DFT results

At the PBE level, In3GaAlSb5 in Cm, No. 8 (uniaxially strained by +0.5% along [100]) shows a distance from Ga to its farthest first-shell neighbor of 2.735 Å and an avg. transverse strain εT of -0.111 %.
According to PBE, GaAl2N3 in Immm, No. 71 (under biaxial strain of +1% in the (001) plane) has a distance from Ga to its farthest first-shell neighbor of 2.118 Å and an out-of-plane strain normal to (001) of -0.311 %.
According to LDA, Ga3AlSb4 in Amm2, No. 38 (uniaxially strained by +2% along [010]) has a distance from Ga to its farthest first-shell neighbor of 2.649 Å and an avg. transverse strain εT of -0.497 %.
At the PBEsol level, Tl2Ga2SbBi3 in Pm, No. 6 (under biaxial strain of -2.4% in the (001) plane) shows a distance from Ga to its farthest first-shell neighbor of 3.105 Å.
At the PBEsol level, GaAl4P5 in Imm2, No. 44 (pressurized to 1 GPa) shows a distance from Ga to its farthest first-shell neighbor of 2.354 Å and a ΔV/V0 of -1.119 %.
According to PBEsol, Ga2AlP3 in Cmc2_1, No. 36 (under biaxial strain of +2.4% in the (100) plane) has a distance from Ga to its farthest first-shell neighbor of 2.409 Å and an out-of-plane strain normal to (100) of -1.264 %.
According to PBEsol, YSc5GaN7 in Cm, No. 8 (under biaxial strain of +2.4% in the (001) plane) has a distance from Ga to its farthest first-shell neighbor of 2.279 Å and an out-of-plane strain normal to (001) of -1.698 %.
According to PBEsol, LaGaO3 in Imma, No. 74 (under biaxial strain of -1.6% in the (010) plane) has a distance from Ga to its farthest first-shell neighbor of 2.007 Å and an out-of-plane strain normal to (010) of 1.572 %.
At the PBEsol level, Al3GaO6 in Cm, No. 8 (under biaxial strain of -4.5% in the (010) plane) shows a distance from Ga to its farthest first-shell neighbor of 2.045 Å and an out-of-plane strain normal to (010) of 2.928 %.